DFT results

HSE06 run on 2H-AlN, Zr–Mg complex (ZrAl–MgAl), charge -1, spin 1/2, about Cs symmetry, nucleus: Al with 4 N at 1.83 to 1.90 Å, 3.13 Å from the atom with the most spin, mean of 2 alike (remark: the isotropic part lacks core polarization) finished: smallest-magnitude principal value of the ²⁷Al hyperfine tensor = 5.26 MHz, intermediate-magnitude principal value of the ²⁷Al hyperfine tensor = 5.35 MHz, ²⁷Al principal hyperfine constant Aii (largest in magnitude) = 8.47 MHz
HSE06 run on α-Al2O3 (R-3c), F on O's site next to Mg on Al's site, charge -1, spin 1/2, about C1 symmetry, nucleus: Al with 5 O at 1.83 to 2.00 Å, 2.69 Å from the atom with the most spin (remark: this charge is never the stable one; the isotropic part lacks core polarization) finished: smallest-magnitude principal value of the ²⁷Al hyperfine tensor = 198 MHz, intermediate-magnitude principal value of the ²⁷Al hyperfine tensor = 198 MHz, ²⁷Al principal hyperfine constant Aii (largest in magnitude) = 229 MHz